- Si–H hydrolysis step for Si(SiH3)F2-H in water, facilitated by H3PO4 (silicon cluster model), 3 further explicit waters, etchant at 1 mol/L, associative path: ωB97M-V/SMD//B3LYP-D4 (remark: this method missed its lab check) electronic energy change on forming the reactant complex from the isolated reactants -39.6 kJ/mol, ΔE_elec of TS1 (Si–O formation, H transfer) vs. separated reactants 5.0 kJ/mol, electronic energy of the intermediate adduct with respect to the isolated reactants -24.1 kJ/mol, electronic energy of the second transition state (Si–H bond breaking with hydrogen transfer) with respect to the isolated reactants 30.8 kJ/mol, electronic energy ΔE of the product complex referenced to the free reactants -100.4 kJ/mol